First-principles data

amorphous-phase InGaZnO4, O vacancy (charge +1; the missing O was bonded to 2 In and 1 Ga; nearest metals In at 1.9 Å, In at 2.0 Å, Ga at 2.6 Å, Ga at 2.7 Å and In at 3.5 Å) / HSE06 on r2SCAN geometries (remark: not checked against measurements; a learned potential made the glass) / rms width of the whole ESR spectrum from In, Ga and H hyperfine coupling 346.4 mT / second-moment width √M_2 of the full In, Ga and H ESR hyperfine envelope omitting the nucleus with the largest share of M_2 174.8 mT / spin-density participation ratio normalised to a cell of about 170 atoms 0.045